{"formula": "MnAg2AuS4", "sg": "#121", "case": "+1% (001) biaxial strain, out-of-plane dimension fixed", "xc": "HSE", "lowest optical phonon frequency at Γ (imaginary shown as negative) [cm-1]": -36.02}
{"formula": "Ti3Zn2Ga", "sg": "P4/mmm", "xc": "r²SCAN", "remark": "without LO-TO splitting", "highest optical phonon frequency at Γ [cm-1]": 260}
{"formula": "Sc3CoIn2", "sg": "P4/mmm", "xc": "GGA-PBEsol", "lowest optical phonon frequency at Γ (imaginary shown as negative) [cm-1]": 75.23}
{"formula": "Sn2TaNbO7", "sg": "#8", "xc": "HSE", "calculated bandgap energy [eV]": 2.54}
{"formula": "Ta2NbCN2", "sg": "#6", "case": "shear strain of +3% between the [100] and [010] directions", "xc": "r²SCAN", "N(E) within ~0.2 eV of E_F [states/eV per atom]": 0.214, "E(ε) − E(0) [meV/atom]": 4.902, "shear stress σ_s [GPa]": 4.485}
{"formula": "Y3PdAg2", "sg": "#123", "xc": "HSE", "heat of formation [eV per atom]": -0.57}
{"formula": "Ba2TaVN6", "sg": "#38", "xc": "HSE12s", "electron effective mass m* [m0]": 0.73}
{"formula": "NaAg4Cl5", "sg": "#139", "case": "+1.5% [001] uniaxial strain, lateral dimensions fixed", "xc": "GGA-PBEsol", "lowest optical phonon frequency at Γ (imaginary shown as negative) [cm-1]": 21.93}
{"formula": "SrTa2Pt2", "sg": "I4/mmm", "xc": "r²SCAN", "out-of-plane (c-axis) ρλ product [10⁻¹⁶ Ω m²]": 14.93}
{"formula": "HfWB2", "sg": "#38", "xc": "r²SCAN", "atomic volume [A^3/atom]": 11.4}
{"formula": "HfAgGe", "sg": "#187", "xc": "HSE", "remark": "doubtful", "average electron speed at the Fermi level [10⁵ m/s]": 4.380}
{"formula": "Co3NiCu2In2", "sg": "#69", "xc": "r2SCAN+rVV10", "remark": "doubtful: it relaxed to a cell whose proportions differ from the given one's by over 8%", "net spin moment [μB/atom]": 0.61}
{"formula": "TiPtSi", "sg": "#216", "case": "external pressure of 6 GPa", "xc": "DD-r2SCANH", "calculated minimum direct energy gap [eV]": 2.458}
{"formula": "BeCd4Se3Te2", "sg": "#44", "case": "external pressure of 1 GPa", "xc": "HSE", "cell parameter a [Å]": 4.241, "b [Å]": 4.277, "c-axis lattice parameter [Å]": 31.02, "crystal density [g/cm^3]": 5.611, "mean nearest-neighbour (NN) spacing [Å]": 2.598, "minimum distance from Te to its nearest neighbors [Å]": 2.483}
{"formula": "ZrHfIr6", "sg": "P4/mmm", "xc": "PET-MAD-S 1.6 (machine-learned potential)", "C44 [GPa]": 209.9, "Hill-averaged Poisson ratio": 0.214, "v_L (polycrystal) [km s⁻¹]": 4.986, "polycrystalline transverse sound velocity [km s⁻¹]": 3.008, "Θ_D (elastic) [K]": 397.7}
{"formula": "La6SnSiC2", "sg": "#225", "xc": "r²SCAN", "crystal density [g/cm^3]": 5.997, "mean nearest-neighbour (NN) spacing [Å]": 2.805, "cell parameter a [Å]": 10.36, "average distance from La to its 2 nearest neighbors [Å]": 2.590}